crystal  symmetry  case  functional  remark  substitution energy [eV]
Mg2Ti3AlS8  R-3m  Au substituting for Mg, 1 in 4  vdW-DF-cx  doubtful: it includes the strain energy of another functional's geometry  2.4
monoclinic In₄N₃P  Pm, monoclinic  As_N defect (site 2 of 3), sublattice concentration 1/12  MACE-MPA-0+D3(BJ) (machine-learned potential)  -  0.4
monoclinic YAg₅Al₇  C2, monoclinic  Ge_Al defect (next to 6 Ag, 7 Al and 1 Y), sublattice concentration 1/14  hybrid DFT (HSE06)  -  0.3
hexagonal Sc₂Se  P6₃/mmc, hexagonal  Cl_Se defect, sublattice concentration 1/8  DFT (r2SCAN)  -  0.1
AuGaSe2  P42/m  P substituting for Se, 1 in 16  SevenNet-0 (machine-learned potential)  -  0.7
rhombohedral ScCuO₂  -  Ge_Cu defect, sublattice concentration 1/7  DFT (PBEsol)  -  0.8
monoclinic Pd₄CuIn  C2/m, monoclinic  Li_Pd defect (next to 2 Cu, 3 In and 7 Pd), sublattice concentration 1/24  PET-OMat-S (machine-learned potential)  -  -0.6
rhombohedral MnFe₃Si₄  R3, rhombohedral  Ge_Si defect (next to 6 Fe, 1 Mn and 6 Si), sublattice concentration 1/16  DFT (PBEsol)  -  1.0
hexagonal TiNbCSn  P6̄m2, hexagonal  Ga_Sn defect (next to 6 Nb and 6 Sn), sublattice concentration 1/8  PET-MAD-S 1.6 (machine-learned potential)  -  -0.6
orthorhombic ordered Si₀.₅Ge₀.₂₅Sn₀.₂₅  Pmm2, orthorhombic  As_Sn defect (next to 2 Ge and 2 Sn), sublattice concentration 1/8  DFT (r2SCAN)  -  0.0
NbS2H  -  P substituting for S in a sheet, 1 in 18  hybrid DFT (HSE06)  -  2.5
orthorhombic HfCuGaAl  Pmmm, orthorhombic  In_Ga defect, sublattice concentration 1/8  hybrid DFT (HSE06)  -  0.8
tetragonal Sr₂SnO₄  P4₂/ncm, tetragonal  Te_Sn defect, sublattice concentration 1/4  r²SCAN-L  doubtful: it includes the strain energy of another functional's geometry  3.4
orthorhombic Ti₂NbVO₈  Immm, orthorhombic  Zr_Ti defect, sublattice concentration 1/8  DFT (r2SCAN)  -  -0.8
rhombohedral PtCoO₂  R3̄m, rhombohedral  Li_Co defect, sublattice concentration 1/7  DFT (r2SCAN)  -  -0.6
hexagonal Hf₄ZnN₂S  P6̄m2, hexagonal  O_N defect, sublattice concentration 1/8  r²SCAN+rVV10  -  -0.6
monoclinic ordered Cd₀.₆Hg₀.₄Te  Cm, monoclinic  Cl_Te defect (next to 4 Cd), sublattice concentration 1/15  vdW-DF2  doubtful: it includes the strain energy of another functional's geometry  -0.7
Sr3TaGa2O9  P-3m1  Si substituting for Ga, 1 in 4  SCAN+rVV10  doubtful: it includes the strain energy of another functional's geometry  -4.5
monoclinic HgP₂  Cm, monoclinic  As_P defect (site 2 of 2), sublattice concentration 1/24  MACE-MPA-0+D3(BJ) (machine-learned potential)  -  0.1
TiV2Ir  F-43m  Nb substituting for V (next to 4 Ti and 4 V), 1 in 16  DFT (r2SCAN)  -  0.2
orthorhombic La₅In₃O  Fmmm, orthorhombic  Pb_In defect (9-fold site), sublattice concentration 1/12  DFT (r2SCAN)  -  -0.5
orthorhombic Cu₂CdSiSe₄  Pmn2₁, orthorhombic  Hg_Cd defect, sublattice concentration 1/4  DFT (r2SCAN)  -  1.0
monoclinic In₄AlP₃As₂  Cm, monoclinic  Se_As defect, sublattice concentration 1/6  rVV10  doubtful: it includes the strain energy of another functional's geometry  0.0
RuSeTe  P21/c  Bi substituting for Te, 1 in 8  r²SCAN+SOC  doubtful: it includes the strain energy of another functional's geometry  1.1
monoclinic Y₂ZnO₄  C2/m, monoclinic  Hf_Y defect (site 2 of 2), sublattice concentration 1/8  hybrid DFT (HSE06)  doubtful: two programs disagree under PBEsol  1.0
Ca2Ta2O7  Fd-3m  Bi substituting for Ta, 1 in 8  OFR2  doubtful: it includes the strain energy of another functional's geometry  7.7
monoclinic In₄NP₂As  Pm, monoclinic  Sn_As defect, sublattice concentration 1/4  DFT (r2SCAN)  -  1.8
orthorhombic V₁₂AuSi₃  Pmmm, orthorhombic  Ta_V defect (site 4 of 5), sublattice concentration 1/24  MACE-MPA-0 (machine-learned potential)  -  0.2
trigonal TiTa₂Mo₆  P3̄1m, trigonal  Mn_Mo defect, sublattice concentration 1/18  r²SCAN+rVV10  -  0.8
LaSc2Rh9  C2/m  Ni substituting for Rh (12-fold site), 1 in 27  WC  doubtful: it includes the strain energy of another functional's geometry  -0.1
orthorhombic Zr₃CAs  Cmcm, orthorhombic  Al_As defect, sublattice concentration 1/6  PET-OMat-S (machine-learned potential)  -  2.0
orthorhombic Nb₅Si₃  Fmmm, orthorhombic  Au_Nb defect (11-fold site), sublattice concentration 1/20  rev-vdW-DF2  doubtful: it includes the strain energy of another functional's geometry  2.0